{"formula": "GeSiO4", "sg": "Cmmm", "case": "(100) surface, 9.1 Å film", "xc": "r2SCAN", "CBM depth below vacuum [eV]": 4.86}
{"formula": "As2Ga2In3P3", "sg": "Cm", "case": "neutral vacancy on the In sublattice (V_{In}) (next to 4 P), simulation box of 30 atoms", "xc": "PBEsol+D3", "remark": "doubtful", "net spin magnetisation per cell [Bohr magnetons]": 0.176, "largest local magnetic moment (spin contribution) [Bohr magnetons]": 0.019}
{"formula": "MgPb(100)", "sg": "C2/m", "case": "thickness t = 16.4 Å", "xc": "PBEsol", "mean distance to the closest neighbouring atom [Å]": 3.124, "film thickness measured between the outermost atomic centers [Å]": 13.55, "shortest interatomic distance [Å]": 3.100}
{"formula": "CoCuTe4(001)", "sg": "P21/c", "case": "thickness t = 9.5 Å", "xc": "MACE-MPA-0 (machine-learned potential)", "E_surf [J/m2]": 0.27}
{"formula": "CdSe2Zn(010)", "sg": "Cm", "case": "thickness t = 10.3 Å", "xc": "PBE", "CBM depth below vacuum [eV]": 4.04}
{"formula": "Ge3N8Si3", "sg": "Pm", "case": "S substituting for N (S_{N}) (site 3 of 8), 1 of 16 replaced", "xc": "PBEsol", "unit-cell edge length a [Å]": 7.818, "lattice parameter b [Å]": 3.078, "lattice parameter c [Å]": 7.864, "average nearest-neighbor distance at the 3-coordinate dopant site [Å]": 2.164, "atomic volume change ΔΩ/Ω_0 [%]": 4.625}
{"formula": "HfN2Zr(001)", "sg": "I41/amd", "case": "thickness t = 4.5 Å", "xc": "PBEsol", "E_surf [J/m2]": 1.72}
{"formula": "N2TaZr", "sg": "P-6m2", "case": "neutral C interstitial (C_{i}), simulation box of 36 atoms", "xc": "SCAN", "DOS within ~0.4 eV of E_F [states/eV per atom]": 0.330}
{"formula": "T2-MgAl2C2", "sg": "P-3m1", "case": "(10-11) surface, 5.2 Å film", "xc": "HSE06@PBE", "ionization energy [eV]": 4.07}
{"formula": "D019 Co3Mo(10-10)", "case": "thickness t = 4.4 Å", "xc": "r²SCAN+rVV10", "remark": "doubtful: it includes the strain energy of another functional's geometry", "E_surf [J/m2]": 2.98}
{"formula": "IrRu(11-20)", "sg": "P-6m2", "case": "thickness t = 9.5 Å", "xc": "PBEsol", "DOS within ~0.2 eV of E_F [states/eV per atom]": 1.372}
{"formula": "sphalerite-type CdTe", "case": "Se substituting for Te (Se_{Te}), 1 of 16 replaced", "xc": "PET-OMat-S (machine-learned potential)", "substitutional energy [eV]": -0.26}
{"formula": "AlInO3(11-20)", "sg": "R3c", "case": "thickness t = 10.3 Å", "xc": "PBEsol", "ionization energy [eV]": 6.67}
{"formula": "Ga4AlAs5", "sg": "Cm", "case": "(11-20) surface, 4.0 Å film", "xc": "HSE06@PBE", "calculated E_g [eV]": 2.32, "observed": "Al0.2Ga0.8As (alloy, F-43m): band gap 1.7 eV (film, host layers of quantum well solar cell)"}
{"formula": "AlAsGa3P3(010)", "sg": "Cm", "case": "thickness t = 5.9 Å", "xc": "LDA", "CBM depth below vacuum [eV]": 5.19}
{"formula": "LuNbS6", "sg": "Pm", "case": "2D slab, 1 ML", "xc": "HSE06", "electron work function [eV]": 6.20}
{"formula": "AsP2Y3", "sg": "Immm", "xc": "PBEsol", "average volume per atom [Å³/atom]": 22.6}
{"formula": "Al6Ga3In2P12Sc", "sg": "P1", "xc": "LDA", "mean bond length at the Sc site for 4-fold coordination [Å]": 2.488}
{"formula": "CuNiRu2(11-20)", "sg": "R-3m", "case": "thickness t = 6.5 Å", "xc": "PET-OMat-S (machine-learned potential)", "E_surf [J/m2]": 2.30}
{"formula": "Co4Ge3Si", "sg": "R3", "xc": "PBE", "unit-cell edge length a [Å]": 6.512, "lattice parameter c [Å]": 7.904}
{"formula": "LaYAl2O6", "sg": "R32", "case": "Hf substituting for Y, 1 in 4", "xc": "HSE06", "calculated maximum bandgap in the neighbourhood of the Fermi energy [eV]": 5.420, "calculated energy of the lowest unoccupied state relative to the highest occupied state [eV]": 0.345, "net spin magnetisation per cell [Bohr magnetons]": 0.999, "largest local magnetic moment (spin contribution) [Bohr magnetons]": 0.637}
{"formula": "SiSn(0001)", "sg": "P-6m2", "case": "21.1 Å film with H-terminated surfaces", "xc": "PBEsol", "ionization energy [eV]": 4.34}
{"formula": "Al4CuRu(100)", "sg": "P21/m", "case": "thickness t = 4.1 Å", "xc": "PBEsol", "electron work function [eV]": 4.49}
{"formula": "MnO6SnTi2", "sg": "R3", "xc": "PBEsol", "unit-cell edge length a [Å]": 5.349, "lattice parameter c [Å]": 13.70}
{"formula": "N3NbTi2(010)", "sg": "Immm", "case": "thickness t = 6.5 Å", "xc": "PBE", "mean distance to the closest neighbouring atom [Å]": 2.075, "film thickness measured between the outermost atomic centers [Å]": 4.520, "shortest interatomic distance [Å]": 1.992}
{"formula": "NbO5V(010)", "sg": "Cm", "case": "thickness t = 9.3 Å", "xc": "r2SCAN", "CBM depth below vacuum [eV]": 5.02}
{"formula": "Sb3Se2Te", "sg": "P-3m1", "case": "S substituting for Te (S_{Te}), 1 of 8 replaced", "xc": "r2SCAN", "calculated energy of the lowest unoccupied state relative to the highest occupied state [eV]": 0.190}
{"formula": "S2Se2SiSn", "sg": "C2", "case": "Al substituting for Si (Al_{Si}), +3% (001) epitaxial strain ({110} in tetragonal indexing), dopant fraction 1/5", "xc": "SevenNet-0 (machine-learned potential)", "substitutional energy [eV]": -0.34}
{"formula": "CdHg2Te3(010)", "sg": "Imm2", "case": "thickness t = 6.9 Å", "xc": "PBEsol", "ionization energy [eV]": 5.11}
{"formula": "NiAs-type PtSb", "case": "neutral vacancy on the Pt sublattice (V_{Pt}), simulation box of 32 atoms", "xc": "PBE", "DOS within ~0.4 eV of E_F [states/eV per atom]": 0.491}
{"formula": "CNTi2(110)", "sg": "P4/mmm", "case": "thickness t = 6.4 Å", "xc": "r2SCAN", "DOS within ~0.2 eV of E_F [states/eV per atom]": 0.288}
{"formula": "Ga2SSe", "sg": "P63mc", "case": "2D slab, 2-layer slab", "xc": "r²SCAN+D3(BJ)", "remark": "doubtful", "ionization energy [eV]": 5.73}